First-principles data

crystal  symmetry  case  method  remark  result
HfO2  Pca21  C on O's site, on the O site with 4 Hf neighbours at a mean 2.18 Å, net spin 0 μB at charge +2 and 1 μB at charge +1, in a metastable form at charge +2  HISS  from an extrapolated curve; such barriers missed their lab check, and real ones can be far lower  classical capture barrier from the configuration-coordinate curves (electron capture at charge +2) 0.92 eV
cubic In₂O₃  -  arsenic incorporated on the oxygen sublattice, net magnetization 1 μB (q = +4), 0 μB (q = +3)  HISS  it has rearranged away from the named sites; one charge is never the lowest (negative U); from an extrapolated curve; such barriers missed their lab check, and real ones can be far lower  classical capture barrier from the configuration-coordinate curves (electron capture at charge +4) 0.06 eV
alpha-Al₂O₃  -  carbon incorporated on the oxygen sublattice, net magnetization 0 μB (q = +2), 1 μB (q = +1)  DD-r2SCAN  it has rearranged away from the named sites; a lower electronic state was found; one charge is never the lowest (negative U); such barriers missed their lab check, and real ones can be far lower  classical capture barrier from the configuration-coordinate curves (hole capture at charge +1) 0.58 eV
4H-SiC  -  complex formed by a carbon vacancy and hydrogen at an interstitial site, C(h) site, total magnetization 0 μ_B (q = +3) and 1 μ_B (q = +2), metastable structure at q = +3  HSE06  one charge is never the lowest (negative U); the carrier changes its orbital on the way; one vibration describes it poorly; such barriers missed their lab check, and real ones can be far lower  classical capture barrier from the configuration-coordinate curves (hole capture at charge +2) 0.04 eV; Marcus capture barrier (hole capture at charge +2) 0.01 eV
β-Ga₂O₃  -  beryllium incorporated on the gallium sublattice, gallium site having 4 oxygen neighbours, mean distance 1.84 Å, excess of spin-up over spin-down worth 1 μB at charge 0 and 0 μB at charge -1  r2SCAN  the host also self-traps holes; from an extrapolated curve; such barriers missed their lab check, and real ones can be far lower  classical capture barrier from the configuration-coordinate curves (hole capture at charge -1) 0.04 eV; Marcus capture barrier (hole capture at charge -1) 0.08 eV
monoclinic ZrO2  P21/c  interstitial N, net spin 0 μB at charge +1 and 1 μB at charge 0, in a metastable form at charge +1  HISS  a lower electronic state was found; one charge is never the lowest (negative U); the carrier changes its orbital on the way; one vibration describes it poorly; the host also self-traps holes; such barriers missed their lab check, and real ones can be far lower  classical capture barrier from the configuration-coordinate curves (hole capture at charge 0) 0.19 eV
zinc-blende CdTe  F-43m  Ta on Cd's site, net spin 1 μB at charge +2 and 2 μB at charge +1  HISS  such barriers missed their lab check, and real ones can be far lower  classical capture barrier from the configuration-coordinate curves (electron capture at charge +2) 0.98 eV; Marcus capture barrier (electron capture at charge +2) 1.01 eV; classical capture barrier from the configuration-coordinate curves (hole capture at charge +1) 0.03 eV; Marcus capture barrier (hole capture at charge +1) 0.03 eV
ordered Hf₀.₅Zr₀.₅O₂  Pc  nitrogen at an interstitial site, μ_tot(q = +5) = 0 μB, μ_tot(q = +4) = 1 μB, q = +5 in a metastable atomic configuration  r2SCAN  one charge is never the lowest (negative U); an unsure charge correction; one charge would lose its carrier to a band; a lower structure may be missing; the host also self-traps holes; such barriers missed their lab check, and real ones can be far lower  classical capture barrier from the configuration-coordinate curves (hole capture at charge +4) 0.63 eV